CHCH(O)CHC adsorbed on the Ru(0001) surface; rev-vdW-DF2; q_ads (Bader) -1.33 e; ΔΦ_ads at an area of 1.02 nm² per adsorbate -0.43 eV; highest unscaled harmonic adsorbate frequency ω_max 3051 cm-1
reactant complex of the gas-phase reaction CH3C(O)OH + Si(OH)(OSiH3)3 → H2O + Si(OSiH3)3(OC(O)(CH3)), singlet; second reactant: a molecular model of a lone silanol; surface modeled: silica; ωB97X-D3(BJ); r(Si–O) for the bond made in the reaction 3.08 angstrom; Mayer bond order of the new Si–O bond made by the reaction 0.04
isolated neutral P–Nb diatomic system, lowest electronic state found, head-on collision, vs. center-of-mass energy; scalar-relativistic LDA (remark: not checked against measurements); distance of closest approach r0 at E = 1 eV 1.631 angstrom; distance of closest approach r0 at E = 3 eV 1.581 angstrom; distance of closest approach r0 at E = 10 eV 1.459 angstrom; distance of closest approach r0 at E = 30 eV 1.265 angstrom; distance of closest approach r0 at E = 100 eV 1.014 angstrom; distance of closest approach r0 at E = 300 eV 0.768 angstrom
amorphous Si2N2O with 1.7 NH2, 3.4 OH and 3.4 NH per nm², etch step (*N)(*O)2Si(NH2) + HF(g) + H2O(g) → (*N)(*O)2SiF + H2O(g) + NH3(g) (HF replacing NH2, with H2O as the proton's relay), at the Si that starts bonded to O at 1.63, O at 1.64, N at 1.71 and N at 1.72 Å, whose 1.71 Å bond breaks, 1.18 nm² cell; transition-state theory on rev-vdW-DF2//r²SCAN+rVV10 (remark: r2SCAN+rVV10 missed its lab check on barriers; its edge-sharing tetrahedra may be unusually reactive; one patch of a glass that a learned potential made; one site of one small amorphous model; the products lie above the transition state; the surface is metastable, as it has a lower form); decadic logarithm of the barrier-crossing rate constant in s⁻¹ from the adsorbed state at 25 °C 5.3; decadic logarithm of the barrier-crossing rate constant in s⁻¹ from the adsorbed state at 250 °C 8.2; decadic logarithm of the barrier-crossing rate constant in s⁻¹ from the adsorbed state at 600 °C 9.6
amorphous InGaZnO4 (cooled at 270 K/ps), O atom (bonded to 1 In, 1 Ga and 2 Zn; 3.10 Å from the defect) at an O vacancy holding two H (charge 0; as two H on metals; the missing O was bonded to 1 In, 1 Ga and 2 Zn; nearest metals Ga at 1.9 Å, Zn at 2.1 Å, Zn at 3.1 Å, In at 3.3 Å and In at 3.4 Å); r²SCAN (remark: such values missed their lab check; a learned potential made the glass; includes a lasting rearrangement of the glass); ¹⁷O quadrupole coupling C_Q (eQV_zz/h) 2.49 MHz; asymmetry ηQ of the quadrupole coupling tensor 0.65
diamond cubic Si (Fd-3m, #227), substitutional Re (ReSi), N↑ − N↓ equivalent to 1 μB at q = 0 and 0 μB at q = -1; r²SCAN + one-dimensional multiphonon theory with HSE06 coupling (remark: from an extrapolated curve; other routes probably dominate; depends on where the coupling is taken; such values missed their lab check badly, and real capture can be far faster); σp(T = 300 K) for direct multiphonon capture of a hole at a defect of charge -1 7.3e-20 cm²
isolated neutral Al–In diatomic system, zero of energy at infinitely separated atoms, lowest electronic state obtained; scalar-relativistic ωB97M-V (remark: not checked against measurements); interaction energy at a separation of 1.1 Å 68.78 eV; interaction energy at a separation of 1.2 Å 45.28 eV; interaction energy at a separation of 1.3 Å 30.47 eV; interaction energy at a separation of 1.4 Å 20.77 eV; interaction energy at a separation of 1.5 Å 14.19 eV; interaction energy at a separation of 1.6 Å 9.597 eV
α-Al2O3 (R-3c, #167), Ru substituting for Al (RuAl), N↑ − N↓ equivalent to 3 μB at q = +2 and 2 μB at q = +1; DD-r²SCAN (remark: such values missed their lab check); PL band width W(0 K) for electron capture by the +2 state 0.73 eV; emission bandwidth at 0 K for hole capture by a center of charge +1 0.72 eV
β-Si3N4(10-10) after N → 3 Cl substitution at 0.8 sites/nm² on the clean surface, reaction N(surface) + 3 HCl(g) → 3 Cl(surface) + NH3(g), 1.32 nm² supercell; RPBE//r²SCAN+rVV10 (remark: not checked against measurements; a rebuilt layer, which a real surface needn't reach); average reaction energy from zero to this coverage -7.07 eV
rutile TiO2 (P42/mnm, #136), Cu substituting for Ti (CuTi), charge +2, spin 5/2, about C1 symmetry, nucleus: O with 1 Cu at 1.97 Å and 2 Ti at 2.13 to 2.16 Å, 1.97 Å from the atom with the most spin, mean of 3 alike; HSE06 (remark: a lower, rearranged state exists); isotropic ¹⁷O HFCC -19.1 MHz; axial component of the ¹⁷O hyperfine tensor, (A∥ − A_iso)/2 -23.8 MHz; ¹⁷O quadrupole coupling constant -13.1 MHz; asymmetry of the EFG tensor 0.36; local spin population from Voronoi analysis 1.019 electrons; local s-channel spin population (PAW-sphere projection) 0.019 electrons
dissociation step *Al(CH3)2 → *Al(CH3) + *CH3 on the (110) facet of NiAl terminated by both Al and Ni; optB88-vdW//rev-vdW-DF2 (remark: this method puts whole depositions too far uphill); ΔE of reaction with adsorbates at infinite separation 0.37 eV
the gas-phase reaction Ir(iPr-amd)(CO)2 + NH3 → Ir(NH2)(CO)2 + HiPr-amd, iPr-amd: N,N'-diisopropylacetamidinato; PBE0-D3(BJ); imaginary frequency of the transition state (absolute value) 1087 cm-1; transition-state N-H bond length (bond being broken) 1.261 angstrom; transition-state Ir-N bond length (bond being broken) 3.160 angstrom; forming N-H bond length in the transition state 1.299 angstrom; forming Ir-N bond length in the transition state 2.087 angstrom